DFT results

Compound, Symmetry, Method, Result
IrCuZn4Si2, P-6m2, PBEsol, density ρ 8.397 g/cm^3; average nearest-neighbour interatomic distance 2.464 angstrom; lattice constant a 4.073 angstrom; c-axis length 7.893 angstrom; average Cu-site bond length (11 nearest neighbors) 2.582 angstrom
V2FeNi9, Immm, r2SCAN, density ρ 8.744 g/cm^3; average nearest-neighbour interatomic distance 2.466 angstrom; lattice constant a 3.489 angstrom; b-axis length 7.099 angstrom; c-axis length 10.52 angstrom; average nearest-neighbor distance around V (CN = 12) 2.481 angstrom
magnesium copper boride MgCu3B, Amm2, r2SCAN, density ρ 6.045 g/cm^3; average nearest-neighbour interatomic distance 2.134 angstrom; lattice constant a 3.406 angstrom; b-axis length 5.050 angstrom; c-axis length 7.213 angstrom; average distance from the Cu site to the atoms in its nearest-neighbour shell 2.090 angstrom
zinc silicide Zn3Si, Pmm2, PBEsol, density ρ 6.319 g/cm^3; average nearest-neighbour interatomic distance 2.613 angstrom; lattice constant a 2.801 angstrom; b-axis length 4.757 angstrom; c-axis length 4.422 angstrom; average Zn-site bond length (12 nearest neighbors) 2.760 angstrom
barium zinc silicide Ba2ZnSi, R3m, r2SCAN, density ρ 4.106 g/cm^3; average nearest-neighbour interatomic distance 2.977 angstrom; lattice constant a 4.355 angstrom; c-axis length 27.20 angstrom; average Zn-site bond length (3 nearest neighbors) 2.514 angstrom
intermetallic ScTaTiFe3, I4/mmm, r2SCAN, density ρ 8.819 g/cm^3; average nearest-neighbour interatomic distance 2.572 angstrom; lattice constant a 4.261 angstrom; c-axis length 18.30 angstrom; average nearest-neighbor distance around Ti (CN = 8) 2.574 angstrom; average nearest-neighbor distance around Ta (CN = 8) 2.573 angstrom
O4PdTe, C2/c, PBEsol, density ρ 5.079 g/cm^3; average nearest-neighbour interatomic distance 1.936 angstrom; lattice constant a 8.475 angstrom; c-axis length 6.504 angstrom; conventional-cell β 92.70 degrees; average Te-site bond length (4 nearest neighbors) 1.939 angstrom
LaRh2ZnIn2, Cccm, r2SCAN, density ρ 8.724 g/cm^3; average nearest-neighbour interatomic distance 2.785 angstrom; lattice constant a 5.721 angstrom; b-axis length 9.972 angstrom; c-axis length 8.538 angstrom; average nearest-neighbor distance around Zn (CN = 8) 2.772 angstrom
Al2HgSe2Te2, C2, HSE06, density ρ 5.356 g/cm^3; average nearest-neighbour interatomic distance 2.518 angstrom; lattice constant a 8.396 angstrom; b-axis length 11.28 angstrom; c-axis length 6.011 angstrom; conventional-cell β 133.3 degrees
CaZnSSe, Pmm2, r2SCAN, density ρ 3.383 g/cm^3; average nearest-neighbour interatomic distance 2.495 angstrom; lattice constant a 4.100 angstrom; b-axis length 4.209 angstrom; c-axis length 6.159 angstrom; average Ca-site bond length (4 nearest neighbors) 2.744 angstrom
barium bismuth selenide BaBi2Se4, R-3m, r2SCAN+rVV10, density ρ 6.705 g/cm^3; average nearest-neighbour interatomic distance 2.996 angstrom; lattice constant a 4.286 angstrom; c-axis length 40.68 angstrom; average distance from the Se site to the atoms in its nearest-neighbour shell 3.070 angstrom
intermetallic Ta2Ru, I4/mcm, r2SCAN, density ρ 14.94 g/cm^3; average nearest-neighbour interatomic distance 2.680 angstrom; lattice constant a 6.205 angstrom; c-axis length 5.344 angstrom; average Ru-site bond length (10 nearest neighbors) 2.682 angstrom